First-principles data

Crystal  Symmetry  System  Functional  Remark  Result
NaGaSi  P4/nmm  -  MACE-MPA-0 (machine-learned potential)  -  atomic volume 20.9 Å³ per atom
scheelite gadolinium(III) arsenate  -  -  HSE12  -  calculated electronic band gap 6.48 eV
TaIr$_7$  Fm$\bar{3}$m  -  DFT (LDA)  doubtful: it includes the strain energy of another functional's geometry  formation energy from the elements -0.28 eV atom⁻¹
LaCr$_2$SiGeC  P4mm  -  HISS  doubtful  atomic volume 15.8 Å³ per atom
MnNiS$_2$O$_8$  P$\bar{3}$m1  -  rev-vdW-DF2+U+SOC  -  maximum spin magnetic moment on a single atom 4.686 μB; highest atom-resolved orbital moment m$_L$ in absolute value 0.192 μB
Zr$_6$MnSn$_2$  P$\bar{6}$2m  under an applied pressure of 8 GPa  DFT (r2SCAN)  -  atomic volume 20.2 Å³ per atom
hexagonal lanthanum sesquioxide  P$\bar{3}$m1  +3% shear deformation between [1$\bar{1}$00] and [0001]  r2SCAN+SOC  -  E(ε) − E(0) 2.986 meV/atom; τ$_{shear}$ 1.947 GPa
TiW2Ge2  P4/mbm  on the lattice of TiTa2Ge2  DFT (r2SCAN)  -  average distance from each atom to its closest neighbor 2.613 Å; average nearest-neighbor distance at the 6-coordinate W site 2.666 Å
Cd4BeS5  I-4m2  -  PET-MAD-S 1.6+D3(BJ) (machine-learned potential)  without LO-TO splitting  highest Γ-point phonon frequency 531 cm⁻¹
MgTiF6  R-3  -  GW (G₀W₀@PBE)  -  calculated minimum direct band gap 8.846 eV
Ba$_2$YInAg$_2$S$_2$Se$_4$  C2/m  [100] axis strained uniaxially by +1.5%  MACE-MPA-0 (machine-learned potential)  -  atomic volume 26.6 Å³ per atom
Hf$_2$VS$_2$Se$_4$  Cm  +2% biaxial strain parallel to (001)  r2SCAN+D3(BJ)  -  DOS near E$_F$ (about ±0.2 eV) 0.310 states/eV per atom; near-E$_F$ spin polarization 75.65 %; maximum spin magnetic moment on a single atom 1.383 μB; E(ε) − E(0) 6.134 meV/atom; ⟨σ$_∥$⟩ (tension positive) 2.327 GPa